Q: What does transition-state theory on ωB97M-V//r²SCAN+rVV10 give for tricarbonyl(2,3-dimethylbutadiene)ruthenium adsorbed on dimerized (100) face of Si0.5Ge0.5 (2×1 reconstruction, every dimer atom singly H-terminated) (A = 1.22 nm², P = 10 Pa) (remark: not checked against measurements; one random arrangement of the alloy)?
A: The log10(θ) at adsorption-desorption equilibrium for the intact molecule, 250 °C, reactions ignored is -8.0.

Q: What does transition-state theory on optB88-vdW//r²SCAN+rVV10 give for (cyclopentadienyl)tris(dimethylamido)hafnium adsorbed on a full inhibitor layer of aniline (bound by aniline → C6H6N* + ½ H2; 2.7 per nm²), less one molecule per cell, on clean W(110) surface (A = 1.48 nm², P = 10 Pa) (remark: not checked against measurements; its electronic state is in doubt; with estimated vibrations)?
A: The log10(θ) at adsorption-desorption equilibrium for the intact molecule, 250 °C, reactions ignored is -3.8.